DFT-r2SCAN gives Ru6YP4 [P-6m2] an occupation n_4d per Y atom of 2.2, a barycentre of the filled part of the Y 4d band referenced to the Fermi energy of -3.20 eV, an occupation n_4d per Ru atom of 7.3, a barycentre of the filled part of the Ru 4d band referenced to the Fermi energy of -2.81 eV, an occupation n_3p per P atom of 3.4 and a barycentre of the filled part of the P 3p band referenced to the Fermi energy of -5.15 eV.